Simulation summary

monoclinic yttrium sesquichloride (C2/m) was studied in HSE06+SOC, where its intrinsic carrier conc. (T = 600 K) equals 6e+15 cm^-3 and its intrinsic carrier conc. (T = 900 K) equals 5.5e+17 cm^-3.
Within HSE06+SOC, AgGeSiP3 (Cm) is found to have an intrinsic carrier conc. (T = 300 K) of 3.5e+16 cm^-3, an intrinsic carrier conc. (T = 600 K) of 2.4e+18 cm^-3 and an intrinsic carrier conc. (T = 900 K) of 1.4e+19 cm^-3.
monoclinic Ba6SSe3Te2 (C2/m) was studied in r²SCAN+SOC, where its intrinsic carrier conc. (T = 900 K) equals 8e+14 cm^-3.
Within HSE06+SOC, monoclinic Al2Ge4Sr3 (C2/m) is found to have an intrinsic carrier conc. (T = 300 K) of 9.3e+18 cm^-3, an intrinsic carrier conc. (T = 600 K) of 2.2e+19 cm^-3 and an intrinsic carrier conc. (T = 900 K) of 4.4e+19 cm^-3.
Within r²SCAN+SOC, monoclinic ordered ZnTe0.5Se0.5 (Cm) is found to have an intrinsic carrier conc. (T = 900 K) of 1.8e+15 cm^-3.
orthorhombic AgSeSrTe2Y (Cmcm) was studied in r²SCAN+SOC (remark: The undoped crystal's own electrons and holes change the coefficient by 10 μV/K or more up to 10¹⁸ per cm³ at 900 K, and the second set's often at heavier doping and lower temperature too. Those values hang on the gap, and on giving electrons and holes the same relaxation time. r2SCAN usually makes a gap too narrow. HSE06 gives these bands a gap of 1.37 eV), where its intrinsic carrier conc. (T = 600 K) equals 1.2e+15 cm^-3 and its intrinsic carrier conc. (T = 900 K) equals 8.2e+16 cm^-3.
monoclinic AsRhS4 (C2/m) was studied in HSE06+SOC, where its intrinsic carrier conc. (T = 900 K) equals 5e+16 cm^-3.
Within r²SCAN+SOC, tetragonal ordered CdGe0.5Si0.5P2 (I-4) is found to have an intrinsic carrier conc. (T = 900 K) of 4.5e+15 cm^-3.
monoclinic AgRhS2 (P21/m) was studied in r²SCAN+SOC (remark: The undoped crystal's own electrons and holes change the coefficient by 10 μV/K or more up to 10¹⁸ per cm³ at 600 K and up to 10¹⁹ at 900 K, and the second set's often at heavier doping and lower temperature too. Those values, of which some even have their sign reversed, hang on the gap, and on giving electrons and holes the same relaxation time. r2SCAN usually makes a gap too narrow. HSE06 gives these bands a gap of 1.62 eV), where its intrinsic carrier conc. (T = 600 K) equals 5.1e+16 cm^-3 and its intrinsic carrier conc. (T = 900 K) equals 1.7e+18 cm^-3.
rhombohedral ordered Ga0.5Al0.5As0.5P0.5 (R3m) was studied in r²SCAN+SOC, where its intrinsic carrier conc. (T = 900 K) equals 3.8e+15 cm^-3.
tetragonal BiFMgSr (P4/nmm) was studied in r²SCAN+SOC (remark: The undoped crystal's own electrons and holes change the coefficient by 10 μV/K or more up to 10¹⁸ per cm³ at 900 K, and the second set's often at heavier doping and lower temperature too. Those values hang on the gap, and on giving electrons and holes the same relaxation time. r2SCAN usually makes a gap too narrow. HSE06 gives these bands a gap of 0.78 eV), where its intrinsic carrier conc. (T = 600 K) equals 2.3e+16 cm^-3 and its intrinsic carrier conc. (T = 900 K) equals 5.8e+17 cm^-3.
orthorhombic NNbO3Sr2 (Cmcm) was studied in r²SCAN+SOC (remark: The undoped crystal's own electrons and holes change the coefficient by 10 μV/K or more up to 10¹⁸ per cm³ at 900 K, and the second set's often at heavier doping and lower temperature too. Those values hang on the gap, and on giving electrons and holes the same relaxation time. r2SCAN usually makes a gap too narrow. HSE06 gives these bands a gap of 1.52 eV), where its intrinsic carrier conc. (T = 600 K) equals 8.1e+15 cm^-3 and its intrinsic carrier conc. (T = 900 K) equals 2.9e+17 cm^-3.
Within r²SCAN+SOC, monoclinic ordered AgIn0.5Ga0.5TeSe (C2) (remark: The undoped crystal's own electrons and holes change the coefficient by 10 μV/K or more up to 10¹⁸ per cm³ at 600 K and up to 10¹⁹ at 900 K, and the second set's often at heavier doping and lower temperature too. Those values, of which some even have their sign reversed, hang on the gap, and on giving electrons and holes the same relaxation time. r2SCAN usually makes a gap too narrow. HSE06 gives these bands a gap of 0.99 eV) is found to have an intrinsic carrier conc. (T = 300 K) of 7e+13 cm^-3, an intrinsic carrier conc. (T = 600 K) of 5.2e+16 cm^-3 and an intrinsic carrier conc. (T = 900 K) of 6.8e+17 cm^-3.
tetragonal Ag2KS4Sb (I-42m) was studied in HSE06+SOC, where its intrinsic carrier conc. (T = 600 K) equals 7.7e+13 cm^-3 and its intrinsic carrier conc. (T = 900 K) equals 1e+16 cm^-3.
MgGe2Se3 (Immm) was studied in HSE06+SOC, where its intrinsic carrier conc. (T = 600 K) equals 6e+15 cm^-3 and its intrinsic carrier conc. (T = 900 K) equals 2.4e+17 cm^-3.
alpha-Ce(SO4)2·4H2O was studied in r²SCAN+SOC (remark: The undoped crystal's own electrons and holes change the coefficient by 10 μV/K or more up to 10¹⁸ per cm³ at 900 K, and the second set's often at heavier doping and lower temperature too. Those values hang on the gap, and on giving electrons and holes the same relaxation time. r2SCAN usually makes a gap too narrow. HSE06 gives these bands a gap of 2.56 eV; The holes are so heavy that they may hop rather than move in bands, which the calculation assumes), where its intrinsic carrier conc. (T = 900 K) equals 1.7e+18 cm^-3.